First-principles data

cubic perovskite HfPbO3, started as Pmmm / PBE / bulk elastic modulus: 166 GPa [experiment: HfPbO3 (orthorhombic perovskite, Pbam): bulk modulus = 142 GPa]
bcc W / PBE / bulk elastic modulus: 306 GPa [experiment: bulk modulus = 311 GPa (bcc)]
SnBaO2 in P4mm / rev-vdW-DF2 / bulk elastic modulus: 60 GPa
TiWCSi in R3m / PET-MAD-S 1.6 (machine-learned potential) / bulk elastic modulus: 202 GPa
CoMnZr12Te4 in P-62m / SevenNet-0 (machine-learned potential) / bulk elastic modulus: 99 GPa
TeMoO6 in Cmcm / PET-MAD-S 1.6 (machine-learned potential) / bulk elastic modulus: 208 GPa
rock-salt CuO / SevenNet-l3i5 (machine-learned potential) / bulk elastic modulus: 172 GPa
HfTaO4 in P4/mmm / SevenNet-0 (machine-learned potential) / bulk elastic modulus: 256 GPa